Simulation summary

We ran RPBE on interstitial O next to a vacancy of Si in Pt2Si (space group I4/mmm) (in a hole beside the vacant site) (remark: not checked against measurements) and found that its relative formation energy of O (most stable site = 0) under extreme Pt-rich conditions, at which a native defect forms at no energy cost is 0.00 eV, its relative formation energy of O (most stable site = 0) under extreme Si-rich conditions, at which a native defect forms at no energy cost is 4.10 eV and its ΔE_f relative to the most stable O site (midpoint chemical potentials) is 2.02 eV.